Computed values

Calculations on tetragonal CaMnCl₄ (I4₁/a) with r2SCAN+U+rVV10 yield a calculated density of 2.74 g/cm^3 and an energy relative to the most stable decomposition products of 30 meV per atom.
With DFT-PBE, we obtain for trigonal Ni₂ZnGa₂Sb (P3̄m1) a calculated density of 7.02 g/cm^3, an energy relative to the most stable decomposition products of 53 meV per atom, a cohesive energy Ec of 3.35 eV/atom and a density of states at the Fermi level of 0.38 per eV per atom.
With r2SCAN+U, we obtain for monoclinic NaCr₂O₄ (P2₁/m) a calculated density of 3.89 g/cm^3, an energy relative to the most stable decomposition products of 58 meV per atom and a density of states at the Fermi level of 0.38 per eV per atom.
With DFT-PBE, we obtain for Ti3Fe3Si2B (P-62m) a volume of 12.1 A^3/atom.
Calculations on rhombohedral HoTa₄C₅ (R3̄m) with DFT-PBE yield a calculated density of 13.24 g/cm^3, an energy relative to the most stable decomposition products of -20 meV per atom and a density of states at the Fermi level of 0.28 per eV per atom.
Calculations on tetragonal Cs₂FeIF₆ (P4/m) with r2SCAN+U yield an E_form of -2.38 eV/atom.
Calculations on Zr2Fe14Co3 (R-3m) with DFT-PBE yield a magnetic moment per atom of 1.88 μB per atom.
Calculations on hexagonal RhTeI (P6₃mc) with r2SCAN+rVV10 yield an E_form of -0.40 eV/atom.
Calculations on monoclinic TlHg₃O₂F₃ (Cm) with r2SCAN+rVV10 yield a volume of 16.4 A^3/atom.
With DFT-r2SCAN, we obtain for monoclinic YHfF₇ (P2₁) a calculated density of 4.81 g/cm^3, an energy relative to the most stable decomposition products of 14 meV per atom and a cohesive energy Ec of 6.09 eV/atom.
With DFT-r2SCAN, we obtain for rhombohedral NaLu₂AuO₄ (R3̄m) a magnetic moment per atom of 0.00 μB per atom.
With r2SCAN+rVV10, we obtain for triclinic Sr₂CrCl₆ (P1̄) an E_form of -2.38 eV/atom.
Calculations on monoclinic LiOsO₂F₂ (P2/c) with DFT-r2SCAN yield a degree of spin polarisation of a current flowing in the best direction of 0.0 %, a largest altermagnetic band splitting of 0.00 eV and an average AM spin splitting of 0.000 eV.
With DFT-r2SCAN, we obtain for hexagonal NiO (P6₃/mmc) a calculated density of 6.82 g/cm^3, an energy relative to the most stable decomposition products of 68 meV per atom and a cohesive energy Ec of 4.85 eV/atom. In experiments on NiO (Fm-3m), the density is 6.69 g/cm³ (293 K) and the cohesive energy is 915 kJ/mol (heats of formation).
Calculations on tetragonal YSc₃Al₈ (P4̄m2) with DFT-PBE yield an E_form of -0.49 eV/atom.
With DFT-r2SCAN, we obtain for cubic VNi₂ (Fd3̄m) a max. atomic moment of 1.25 Bohr magnetons, a volume magnetization μ0M of 0.62 T, an abs((N_↑ − N_↓)/(N_↑ + N_↓)) at EF of 19 % and a FM stabilisation energy against the most favourable competing order of 16 meV per magnetic atom.
With DFT-r2SCAN, we obtain for rhombohedral ReB₂ (R3̄m) a B p-projected N(EF) of 0.044 per eV per atom of any kind.
With B3LYP, we obtain for Ac2NiMnO6 (R-3) a theoretical Eg of 2.94 eV.
With r2SCAN+rVV10, we obtain for TlCrS2 (P-3m1) a max. atomic moment of 2.79 Bohr magnetons, a volume magnetization μ0M of 0.00 T and a FM stabilisation energy against the most favourable competing order of -2 meV per magnetic atom. Experiment gives TlCrS2 (phase not stated) a saturation moment per atom of 0.497 μB (powder, 3 K).
Calculations on tetragonal LiThMnGe₂ (P4₂/mmc) with DFT-r2SCAN yield a theoretical Eg of 0.00 eV.
With optB86b-vdW, we obtain for TlLuF4 (Pmc21) a calculated density of 8.09 g/cm^3 and an energy relative to the most stable decomposition products of 60 meV per atom.
Calculations on MgMn4CoNi4 (P4/m) with DFT-r2SCAN yield a calculated density of 7.17 g/cm^3, a cohesive energy Ec of 4.05 eV/atom and a density of states at the Fermi level of 0.17 per eV per atom.
Calculations on tetragonal KCoP (P4/nmm) with DFT-r2SCAN yield a max. atomic moment of 0.48 Bohr magnetons, a volume magnetization μ0M of 0.00 T, an abs((N_↑ − N_↓)/(N_↑ + N_↓)) at EF of 0.0 % and a FM stabilisation energy against the most favourable competing order of -0.8 meV per magnetic atom.
With r2SCAN+rVV10, we obtain for BiCmBr6 (Amm2) an E_form of -1.43 eV/atom.